{"formula": "takedaite (Ca3(BO3)2)", "xc": "r2SCAN", "lowest principal thermal expansivity at 300 K from r²SCAN [ppm/K]": 6.6, "r2SCAN linear thermal expansion coefficient (LTEC) along the direction of maximum expansion at 300 K [ppm/K]": 34.5}